Calculations on Ba2MgP2 (Cmc21) with PET-MAD-S 1.6 (machine-learned potential) yield an enthalpy of formation of -1.2 eV atom⁻¹.
With DFT (r2SCAN), we obtain for SrB2PbSe6 (R-3) an enthalpy of formation of -0.5 eV atom⁻¹.
With PET-OMat-S (machine-learned potential), we obtain for Ni2CuIn (Pmmn) an enthalpy of formation of -0.1 eV atom⁻¹.
With RPA@r²SCAN, we obtain for rhombohedral barium titanate an enthalpy of formation of -3.4 eV atom⁻¹. Measurements on BaTiO3 (P4mm) find a formation enthalpy of -1659.8 kJ/mol (298 K).
Calculations on NbSnPtTe6 (R3) with r²SCAN+rVV10 yield an enthalpy of formation of -0.3 eV atom⁻¹.
With WC, we obtain for Zr4RuCo (I422) (remark: doubtful: it includes the strain energy of another functional's geometry) an enthalpy of formation of -0.3 eV atom⁻¹.
Calculations on Ti4Rh4Sb3As (P-43m) with hybrid DFT (HSE06) yield an enthalpy of formation of -1.1 eV atom⁻¹.
With DFT (PBEsol), we obtain for Y4Sb3Te (Pmm2) an enthalpy of formation of -1.2 eV atom⁻¹.
With DFT-LDA, we obtain for Ti4Si3Ge (P2/m) (remark: doubtful: it includes the strain energy of another functional's geometry) an enthalpy of formation of -0.6 eV atom⁻¹.
Calculations on InGa5P2Bi4 (P3m1) with MACE-MPA-0 (machine-learned potential) yield an enthalpy of formation of 0.0 eV atom⁻¹.
Calculations on Ba4Ag8SnBiAs6 (I-42m) with DFT (PBEsol) yield an enthalpy of formation of -0.5 eV atom⁻¹.
Calculations on CdGeAs2 (P-4m2) with DFT (PBEsol) yield an enthalpy of formation of 0.0 eV atom⁻¹. Experimentally, CdGeAs2 (I-42d) has a formation enthalpy of -64.8 kJ/mol.
Calculations on zinc-blende strontium oxide with AM05 yield an enthalpy of formation of -2.6 eV atom⁻¹. As measured, SrO (rock salt, Fm-3m) has a formation enthalpy of -141 kcal/mol.
With PET-OMat-S (machine-learned potential), we obtain for Li2HgSiS2Se2 (Ama2) an enthalpy of formation of -0.8 eV atom⁻¹.
With DFT (PBEsol), we obtain for Co2NiPd (P4/nmm) an enthalpy of formation of 0.1 eV atom⁻¹.
With DFT (PBEsol), we obtain for CuTePSe (R3m) an enthalpy of formation of 0.1 eV atom⁻¹.
With rev-vdW-DF2, we obtain for C3H5NSe2 (P-1) (remark: doubtful: it includes the strain energy of another functional's geometry) an enthalpy of formation of 0.0 eV atom⁻¹.
With DFT (r2SCAN), we obtain for FeIrPdGa (F-43m) an enthalpy of formation of -0.3 eV atom⁻¹.
Calculations on KBe2BO3Cl2 (R32) with SCAN (remark: doubtful: it includes the strain energy of another functional's geometry) yield an enthalpy of formation of -2.6 eV atom⁻¹.
With DFT (PBEsol), we obtain for Tl3WO3F3 (R3) an enthalpy of formation of -1.9 eV atom⁻¹.
With rVV10, we obtain for C6H6IAs (P21/m) an enthalpy of formation of 0.0 eV atom⁻¹.
With hybrid DFT (HSE06), we obtain for FeAlGe (I4mm) an enthalpy of formation of 0.1 eV atom⁻¹.
Calculations on Hg2Zn4SeTe5 (P3m1) with BEEF-vdW yield an enthalpy of formation of -0.3 eV atom⁻¹.
With DFT (PBEsol), we obtain for CaYCu2Sn2 (P-3m1) an enthalpy of formation of -0.6 eV atom⁻¹.